Computed values

orthorhombic Cr7C3 (heptachromium tricarbide) (Pnma, no. 62)
functional: r²SCAN
largest on-site spin moment (sphere-integrated): 1.34 μ_B
altermagnetic stabilisation energy, min E_other − min EAM: -1.5 meV per magnetic atom